Simulation summary

Q: What does r2SCAN+rVV10 give for (H<sub>3</sub>O)Ge<sub>2</sub>HBr<sub>2</sub> (R3m, No. 160)?
A: The calculated E<sub>g</sub>^dir is 0.63 eV.

Q: What does PBEsol give for polar LiOsO<sub>3</sub>?
A: The net magnetization is 0.00 μ_B/atom.

Task: estimate the HSE06 result for RbNaBe<sub>2</sub>F<sub>6</sub> (P1, No. 1).
Answer: calculated E<sub>g</sub>^dir 9.55 eV

Task: estimate the RPBE result for Cu<sub>3</sub>Ge (Cmmm, No. 65) (compare: elements).
Answer: volume V from the Hammer–Hansen–Nørskov functional (RPBE) 14.11 Å³/atom and energy of formation E<sub>f</sub> at the RPBE level 0.085 eV atom⁻¹